Simulation summary

[vdW-DF-C09] Mg2Pb2SnS5 (magnesium lead tin sulfide) in R3m, no. 160, +1.2% uniaxial strain along [0001]: volume = 22.6 Å³/atom
[PBEsol] Nb4B2SnSb in P-6m2, no. 187: bulk modulus = 168 GPa
[PBEsol] Mg5Sn3Se8 (magnesium tin selenide) in R-3m, no. 166: volume = 22.9 Å³/atom
[vdW-DF2] VNO5 in P4/nmm, no. 129: formation energy = -1.08 eV/atom